Computed values

compound, space group, system, method, result
Ca3Se4Sn, No. 123, -, r2SCAN+rVV10, mass per unit volume 4.40 g/cc; formation energy with respect to competing phases 22 meV atom⁻¹; cohesive energy per atom 4.47 eV/atom
Zn8Se7S, F-43m, -, G0W0 with spin-orbit coupling, calculated bandgap energy 2.63 eV
K2Sc2Bi2S, I4/mmm, -, r2SCAN+rVV10, mass per unit volume 4.74 g/cc; formation energy with respect to competing phases -39 meV atom⁻¹; cohesive energy per atom 3.78 eV/atom; DOS at EF 0.18 per eV per atom
FePd7, No. 139, -, r²SCAN, lowest formation energy of an AB + BA antisite defect pair 0.26 eV
RhAs, Pnma, (011) surface, GGA-PBEsol, E_surf 0.92 J m-2
TlSnBr2F, Imm2, -, HSE06+D3, calculated minimum direct band gap 3.75 eV; calculated band gap in the presence of spin-orbit coupling 3.36 eV; mass per unit volume 6.11 g/cc; formation energy with respect to competing phases 42 meV atom⁻¹
Ba7Cu24LuO32, No. 69, -, r2SCAN+U, atomic volume 14.4 Å³ per atom
Al5Mn3, No. 123, (104) slab, r²SCAN, E_surf 1.31 J m-2
orthorhombic Cu2S4SiZn, -, neutral point defect Vac_S, HSE, change in net spin moment caused by a single vacancy 0.00 μ_B
Ag4Cd3Sn, Pmma, (221) surface, r²SCAN, E_surf 0.68 J m-2
BGaTa4, No. 125, (332) slab, r²SCAN, E_surf 2.92 J m-2
BaLa4O15Ti4, No. 158, -, DD-r2SCANH with spin-orbit coupling, excess of the smallest direct bandgap over the fundamental bandgap at the DD-r2SCANH level 0.03 eV
MgZn2Se3, Cc, Tl on Zn's site, "the study of a defect (r2SCAN, against HSE06's band edges)", E_f(defect) at EF = (EV + EC)/2 for the most favorable chemical potentials 0.61 eV
Pt4Si, No. 129, -, r²SCAN, compression modulus 242 GPa
AlFeMn, No. 129, -, r²SCAN, elongation of the crystal's equilibrium form 1.05; Wulff shape flatness 1; Wulff area fraction of the main facet family 39 %; area-averaged γ of the equilibrium crystal shape (ECS) 1.79 J m-2; formation energy ΔEf for a 5 nm crystallite 0.004 eV/atom; sphericity of the Wulff shape 0.94
C2GaHf4, No. 63, "(001) slab, slab: large", r²SCAN, r²SCAN ΔE_ads(H) -1.484 eV